DFT results

[DFT-PBE] VW4Si10 in No. 139, +2% biaxial strain in (100), no Poisson relaxation: ⟨d_NN⟩ = 2.626 Å, min. Si–1NN distance = 2.537 Å, distance from Si to its farthest first-shell neighbor = 2.734 Å
[PET-OMAD-S (machine-learned potential)] TaHfN in No. 157: formation energy from the elements = -1.26 eV per atom